crystal & case & method & remark & E$_{seg}$ vs. substitutional solute in bulk MoSi$_2$ (E$_{seg}$ < 0: segregation favored) [eV] \\
\hline
Sb substituted for Si at the (211) twin boundary of C11b-type MoSi$_2$ & on a Si site at a distance of 1.2 Å from the grain boundary plane, 1 solute atom per 0.85 nm² of boundary & r2SCAN meta-GGA & not checked against measurements & -0.30 \\